NaScTe2 in R-3m by DFT-r2SCAN => shear modulus μ 23 GPa, Young's modulus 56 GPa
rhombohedral NiMnSc₂O₆ in R3, rhombohedral by r2SCAN+U => volume per atom 10 Å³/atom
wurtzite InP in P6₃mc, hexagonal by r2SCAN+rVV10 => formation energy per atom -0.3 eV/atom; vs observed: InP (F-43m): formation enthalpy = -88.7 kJ/mol (298 K)
antiperovskite Ca₃SbN by AFQMC on cohesion (with the RPA's size correction) => AFQMC cohesive energy 3.821 eV/atom, correlation fraction of the cohesive energy (E_coh^corr/E_coh) 43 %